DFT results

DFT-LDA gives pentaniobium trisilicide in I4/mcm, tetragonal a formation energy of -0.72 eV/atom. Experimentally, Nb5Si3 (I4/mcm) has a formation enthalpy of -0.5858 eV/atom.
r2SCAN+rVV10 gives CsAuC2 in P4/mmm, tetragonal a formation energy of 0.17 eV/atom.